Simulation summary

AgCoF4 (Cmmm); r2SCAN+U shifted to the HSE06 gap; calculated onset above band gap 0.11 eV; onset of direct absorption at 10 per μm 2.32 eV; direct absorption at 589 nm 0.00 per μm; efficiency of an ideal solar cell 0.5 μm thick by direct absorption 16.7 %
RhTiTe4 (C2/m); r2SCAN+rVV10; states at Fermi level with spin-orbit coupling 0.40 per eV per atom
TiNbAuGa (Pmmm); DFT-r2SCAN; absorption of a small sphere in water (400 to 700 nm) 16 μm²/μm³; absorption of a small sphere in water (700 to 1350 nm) 5.5 μm²/μm³
CrS2IO8 (C2/m); r2SCAN+U; hole mass (along b) 2.0 m_e; hole mass (along a) 11 m_e